Within r²SCAN+rVV10, TaW3Se8 (space group P-6m2) (-0.8% biaxial strain in the (0001) plane) is found to have a density of states within about 0.4 eV of the Fermi level of 0.208 states/eV per atom.